Crystal, Space group, Case, Functional, Remark, Result, experimental value
ZnCd5SSe5, Cm, "ε_[010] = +2.4%, uniaxial", DFT (PBE), -, theoretical bandgap energy 0.6 eV, -
Bi2Ba2O2Se3, C2/m, "ε_[010] = +0.75%, uniaxial", DFT (PBE), -, effective mass of electrons 0.34 m0, -
Al4CdO7, C2/c, "ε_[100] = -1.2%, uniaxial", PBE0@PBE, -, theoretical Eg (direct) 5.626 eV, -
InGaP2, P3m1, -3% biaxial strain in the (0001) plane, GFN1-xTB (tight binding), -, lowest optical phonon frequency at Γ (imaginary shown as negative) 37.09 cm^-1, -
Sc4YN5, R-3m, -, DFT (PBEsol), -, theoretical bandgap energy 0.0 eV, -
α-bismuth iron oxide, -, "ε_[0001] = +3%, uniaxial", r2SCAN meta-GGA, not the ground state, magnetization M 1.0 Bohr magnetons per atom, "BiFeO3 (perovskite): saturation moment per atom 0.01 μB (in a saturating field, 5 K, weak ferromagnetism of canted antiferromagnet, epitaxial film, SQUID magnetometry)"
AgAu2Co, C2/m, "ε_[100] = -0.8%, uniaxial", DFT (PBEsol), -, distance from Co to its farthest first-shell neighbor 2.863 angstrom; mean transverse strain ε_trans 0.324 %, -
ordered InAs0.5P0.5, P3m1, "+2% biaxial strain parallel to (0001), zero out-of-plane strain", r2SCAN meta-GGA, -, mean nearest-neighbour (NN) spacing 2.613 angstrom; minimum first-shell distance around P 2.587 angstrom; distance from P to its farthest first-shell neighbor 2.622 angstrom, -
Mo3C, Pnma, -, WC, doubtful: it includes the strain energy of another functional's geometry, heat of formation 0.0 eV atom⁻¹, -
Ga3B3N5P, P3m1, -, r²SCAN+rVV10, doubtful, N(E) within ~0.4 eV of EF 0.116 states/eV per atom, -
NiNbSi4, R-3m, -, PET-OMat-S (machine-learned potential), without LO-TO splitting, highest phonon wavenumber at q = 0 (without LO–TO splitting) 380 cm^-1, -
Sn2CuCoZr2, P3m1, -, PET-OMat-S (machine-learned potential), -, V/N 19 A^3/atom, -